Task: estimate the GGA-PBEsol result for oxygen-deficient Al-doped rutile TiO2 (2 Ti-site Al and 1 O vacancy in 16 f.u.) (lowest arrangement found, (101) film clamped to the lattice of SnO2, space group P1, the ideal rutile cell's axes) (remark: not checked against measurements; the rutile cell can't hold a distortion that may lower it; for one orientation of the dopants).
Answer: lattice constant a 4.757 Å, lattice constant b 4.769 Å, lattice constant c 2.909 Å, volume per formula unit 32.91 Å³ and largest deviation of a cell angle from 90° 4.1 degrees

Task: estimate the GGA-PBEsol result for rutile TiO2 with 1 Ti replaced by Lu and 1 O by F in a supercell of 8 formula units (lowest arrangement found, stress-free, space group Imm2, the ideal rutile cell's axes a ≤ b) (remark: not checked against measurements).
Answer: lattice constant a 4.646 Å, lattice constant b 4.646 Å, lattice constant c 3.007 Å, volume per formula unit 32.44 Å³ and largest deviation of a cell angle from 90° 1.9 degrees